Simulation summary

| compound | case | theory | remark | result |
|---|---|---|---|---|
| amorphous HfO₂ film surface with an areal OH density of 6.7/nm² | reaction butanal → butanal* (bound by its C and its O), 1.19 nm² supercell | r²SCAN+rVV10 | one patch of a glass that a learned potential made | C-O distance of the bond formed in the reaction, in the product geometry 1.54 Å; O-Hf distance of the bond formed in the reaction, in the product geometry 2.08 Å |
| Cu₂O(100) slab with 5.6 bridge-bonded OH per nm² (native Cu oxide model) | reaction butanal → butanal* (bound by its C and its O), 1.43 nm² supercell | r²SCAN+rVV10 | - | C-O distance of the bond formed in the reaction, in the product geometry 1.42 Å; O-Cu distance of the bond formed in the reaction, in the product geometry 1.84 Å |
| Si(100) 2×1 with both atoms of every dimer bearing one H | etch step (*Si)2(*SiH)CH + H2O2(g) → (*Si)2CH(OH) + *SiH(OH) (H2O2 breaking the C-Si dimer bond; C in place of the reacting Si atom), 1.18 nm² surface cell | r²SCAN+rVV10 | - | product-state length of the new C-O bond 1.45 Å; product-state length of the new Si-O bond 1.64 Å |